First-principles data

TiHg (P4/mmm), (101) surface, 14.4 Å film | DFT (PBEsol) (remark: doubtful) | calculated band gap: 0.00 eV
Ba$_2$Pd$_4$As$_2$BiSb (Cmcm, no. 63) | DFT (PBEsol) (remark: doubtful: it relaxed to a cell whose proportions differ from the given one's by over 8%) | formation enthalpy: -0.75 eV per atom
Pd$_5$AuIn$_6$ intermetallic (P2/m, no. 10), neutral antisite gold on the palladium sublattice (site 1 of 3), supercell of 24 atoms | r2SCAN-L (remark: doubtful) | density of states within about 0.4 eV of the Fermi energy: 0.313 states/eV per atom
rock salt indium monotelluride, ruthenium-for-indium substitution, site fraction 1/16 | MS1 (remark: doubtful: it includes the strain energy of another functional's geometry) | ΔE$_{sub}$: 0.49 eV
La$_3$Pd$_2$Au$_3$ intermetallic (Cmcm, no. 63), (010)-oriented surface, 10.5 Å thick film | DFT (PBEsol) | E$_{vac}$ − E$_F$: 2.73 eV
bialkali antimonide CsK$_2$Sb(110) surface, 9.1 Å thick film | hybrid DFT (HSE06) | average nearest-neighbour interatomic distance: 3.619 Å | film thickness measured between the outermost atomic centers: 6.789 Å | smallest interatomic separation: 3.562 Å
La2Pt3PdSn2 (P3m1), neutral La vacancy (8-fold site), 32-atom cell, from the pure elements | rSCAN (remark: doubtful: it includes the strain energy of another functional's geometry) | ΔE$_f$: 4.19 eV
Mn$_2$FePtNi$_4$Pd$_4$ (P1, no. 1) | r2SCAN+rVV10 | density of states within about 0.4 eV of the Fermi energy: 0.543 states/eV per atom | spin polarization P close to the Fermi level: -45.33 % | largest local magnetic moment (spin contribution): 4.007 Bohr magnetons
Ta3Mo2 (P4/mmm), neutral Mo vacancy (site 1 of 2), 40-atom cell | r2SCAN+D3(BJ) | density of states within about 0.4 eV of the Fermi energy: 0.881 states/eV per atom
L21 MnCo$_2$Sn, bismuth-for-manganese substitution, site fraction 1/8 | DFT (PBEsol) | density of states within about 0.4 eV of the Fermi energy: 0.442 states/eV per atom | spin polarization P close to the Fermi level: 34.48 % | net spin magnetic moment per cell: 38.07 Bohr magnetons | largest local magnetic moment (spin contribution): 3.295 Bohr magnetons
Ti$_2$Mn$_2$IrCoGe$_2$ (P$\bar{4}$m2, no. 115), iron-for-cobalt substitution, site fraction 1/4 | DFT (PBEsol) | ΔE$_{sub}$: -0.01 eV
Nb$_5$WMn$_4$ intermetallic (P4/mmm, no. 123), (101)-oriented surface, 12.0 Å thick film | DFT (r2SCAN) | E$_{vac}$ − E$_F$: 3.93 eV
SrVO3 (P21/m), (010) surface, 7.9 Å film | r2SCAN+D3(BJ)-ATM | largest local magnetic moment (spin contribution): 0.810 Bohr magnetons
calcium copper oxide (CaCuO$_2$) (Cmcm, no. 63), (001)-oriented surface, 7.7 Å thick film | DFT (r2SCAN) | calculated minimum direct band gap: 0.818 eV
manganese gallium germanide (MnGaGe) (P4/nmm, no. 129), hafnium-for-manganese substitution, site fraction 1/8 | DFT (r2SCAN) | density of states within about 0.4 eV of the Fermi energy: 0.450 states/eV per atom | spin polarization P close to the Fermi level: -13.10 % | net spin magnetic moment per cell: 20.71 Bohr magnetons | largest local magnetic moment (spin contribution): 3.332 Bohr magnetons
La2IrRhP2O2 (P-4m2), neutral O vacancy (site 2 of 2), 32-atom cell | DFT (r2SCAN) | density of states within about 0.4 eV of the Fermi energy: 0.468 states/eV per atom